According to LAK on r2SCAN geometries, GaAs (F-43m) with Si on 1.56% of the Ga sites (3.4×10²⁰ cm⁻³) (periodic array of neutral dopants, at the undoped r2SCAN lattice, no spin-orbit coupling) (remark: not checked against measurements) has a band velocity relative to the undoped band's (corrected for the array's band folding, at the Fermi surface) of 0.99, a spectral weight kept by the unfolded band (at the Fermi surface) of 97 %, a share of the band on Si (at the Fermi surface) of 5.8 % and a share of the band on the replaced atom before doping (at the Fermi surface) of 0.9 %.

According to rev-vdW-DF2, the reaction Al(CH3CH(CH2)CH3)(EtCp)* → Al(CH3CH(CH2)CH3)* + (EtCp)* on Al/Ir-terminated IrAl(110) has a Al-C distance in the transition state (breaking bond) of 2.50 Å, a magnitude of the transition state's imaginary frequency (rigid slab) of 119 cm-1, a net Bader charge on the adsorbate in the transition state of 0.67 e and a zero-point correction to the forward barrier of -0.01 eV.

According to r2SCAN-D4//ωB97X-D3(BJ), the gas-phase dissociative ionization e⁻ + ZnMe(SiMe3) → Zn(SiMe3)⁺ + CH3 + 2 e⁻ (remark: not checked against measurements) has a thermochemical threshold energy at 0 K of 8.81 eV.

According to r2SCAN meta-GGA, a Zn atom (neighbours O at 1.95, 1.99, 2.04 and 2.09 Å; nearest metal Ga at 2.78 Å; 2.13 Å from the defect) at an O vacancy (charge +2; the missing O was bonded to 1 Ga and 3 Zn; nearest metals Zn at 2.1 Å, Zn at 2.6 Å, Zn at 2.7 Å, Ga at 2.9 Å and In at 3.5 Å) in InGaZnO4 in the amorphous state (remark: not checked against measurements; a learned potential made the glass; without the cell's charged background, about 0.2 eV higher per unit of positive charge; with the core hole its sign may differ) has an initial-state Zn 1s binding-energy shift (relative to its element's mean in the defect-free film) of 0.69 eV and an initial-state Zn 1s binding-energy shift (relative to the same atom without the defect) of 0.49 eV.

At the transition-state theory on rev-vdW-DF2//r2SCAN+rVV10 level, the reaction HfCp(NMe2)3 → C11H22HfN3* + H* (by C-H scission; HfCp(NMe2)3 = (cyclopentadienyl)tris(dimethylamido)hafnium) at a full inhibitor layer of CF3COOH (bound by CF3COOH → C2O2F3* + ½ H2; 6.3 per nm²) on Ru(0001) (clean surface) (10 Pa gas pressure, 1.57 nm² cell) (remark: not checked against measurements; from a constrained structure, not a true saddle; the adsorbed precursor is ionized, so this holds only at about one per cell; the final products' energy is unknown; the inhibitors move aside, over an unknown barrier; with estimated vibrations) shows a log10 of the net rate per site in s⁻¹, ignoring competing reactions (150 °C) of -63.5, a log10 of the net rate per site in s⁻¹, ignoring competing reactions (250 °C) of -52.7 and a log10 of the net rate per site in s⁻¹, ignoring competing reactions (350 °C) of -45.3.

At the r2SCAN meta-GGA level, a C_{O}-C_{O} pair in monoclinic hafnium dioxide (charge +1, at a 3-fold site of O, C1 symmetry, atom: the other of the defect's two C, with 1 C and 3 Hf as neighbours) shows an on-site force constant (stiffest axis, with all other atoms held) of 62.8 eV/Å², an on-site force constant (middle axis, with all other atoms held) of 9.31 eV/Å² and an on-site force constant (softest axis, with all other atoms held) of 7.66 eV/Å².

At the r2SCAN+rVV10 level, Sn-doped orthorhombic Pbcn HfO2 with 18.8% of cation sites doped (relaxed lattice parameters and positions (zero stress), one Hf26Sn6O64 SQS, no configurational averaging) (remark: not checked against measurements) shows a shortest edge of the pseudocubic cell of 4.880 Å, a middle edge of the pseudocubic cell of 5.202 Å and a longest edge of the pseudocubic cell of 5.709 Å.

According to r2SCAN+rVV10, α-quartz SiO2(0001) with 9.7 geminal silanols per nm², after replacing 6.3 OH per nm² by F (1.44 nm² cell) has a number of broken back bonds in the cell of 0.0.

According to ωB97M-V//ωB97X-D3(BJ), gaseous RhCl3 (remark: a ground state's spin is unsure) has a ground-state spin multiplicity of 1.

At the HSE06 ΔSCF on r2SCAN+rVV10 geometries level, the AlN(10-10) surface with every topmost Al capped by one NH2 and every topmost N by one H (remark: its lab check passed, but had no case like this) shows a core-level N 1s binding energy (interior line, about 6 Å deep, from the vacuum level, calibrated to one measured line) of 400.94 eV.

According to DD-RSH-CAM, an Al_{In} center in bixbyite indium sesquioxide (space group Ia-3) (Wyckoff 8a site, 6-fold coordinated by O, mean neighbour distance 2.18 Å) has a distance from the Al atom to its nearest neighbour, O (charge +2) of 1.84 Å, a displacement of the Al atom from the lattice site (charge +2) of 0.22 Å, a distance from the Al atom to its nearest neighbour, O (charge 0) of 1.99 Å and a displacement of the Al atom from the lattice site (charge 0) of 0.00 Å.

According to rev-vdW-DF2, the elementary step CH4* + * → CH3* + H* on Al3Ta(110) with Al termination (remark: this method missed its lab check) has an activation barrier from the adsorbed reactant of 1.68 eV and an energy of the transition state relative to the gas-phase reactant of 1.54 eV.